{"compound": "LuBi₇Cd₁₆Sb₈O₄₈", "space_group": "R3", "method": "r2SCANh", "computed bandgap [eV]": 3.29}
{"compound": "Ca₇Ag₁₆PdTe₁₆", "space_group": "C2/m", "method": "HSEsol", "computed bandgap [eV]": 0.59}
{"compound": "K₆Si₂O₇", "space_group": "P2₁/c", "method": "evGW0", "computed bandgap [eV]": 7.07}
{"compound": "BaZnGeS₄", "space_group": "I222", "method": "DD-r2SCANH with spin-orbit coupling", "computed bandgap [eV]": 4.12}
{"compound": "Pd₃Ag", "space_group": "I4/mmm", "method": "r²SCAN", "computed bandgap [eV]": 0.00}
{"compound": "Cu₁₆Cd₇ZnSn₈S₃₂", "space_group": "I4̄2m", "method": "r2SCANh", "computed bandgap [eV]": 1.01}
{"compound": "BaSrTa₂O₇", "space_group": "Immm", "method": "G0W0 with spin-orbit coupling", "computed bandgap [eV]": 4.20}
{"compound": "Zr₃WN₆", "space_group": "Ibca", "method": "HSE06", "computed bandgap [eV]": 1.52}